Computed values

| Crystal | Symmetry | Case | Functional | Electron work function [eV] |
|---|---|---|---|---|
| HfNbS2Te2 | P2/m | 2D sheet, 1-layer | HSE06+D3(BJ) | 4.75 |
| YNiSiN | - | (100) slab, ≈7-Å-thick layer with the outermost Ni substituted by Co, indices in the ordered crystal's lattice basis | DFT (LDA) | 3.60 |
| Y3ScAg2 (101) | P4/mmm | slab thickness = 13.6 Å | DFT-r2SCAN | 3.41 |
| VNi3 (0001) | P6_3/mmc | slab thickness = 8.2 Å | HISS | 4.96 |
| CaGa4 | I4/mmm | (100) surface, 13.0 Å film | PBEsol+D3(BJ) | 3.89 |
| TaWMo2 (110) | P4/mmm | slab thickness = 9.0 Å | r²SCAN+SOC | 4.68 |
| Ta3WMo2 (110) | P4/mmm | slab thickness = 9.0 Å | HISS | 4.93 |
| V3Ga2 (100) | P4/mbm | slab thickness = 9.8 Å | DFT-HSE06 | 4.34 |
| FeB2 (10-10) | P6_3/mmc | slab thickness = 9.6 Å | optPBE-vdW | 4.78 |
| CoNiGe2 (010) | Pmn2_1 | slab thickness = 5.3 Å | DFT-r2SCAN | 4.72 |
| SrZn2 (10-10) | P6_3/mmc | slab thickness = 10.0 Å | r²SCAN+D3(BJ) | 2.40 |
| Ca2Cu3 | - | (10-10) slab, thickness ~11 Å, Sr replacing the outermost Ca atoms | WC | 2.16 |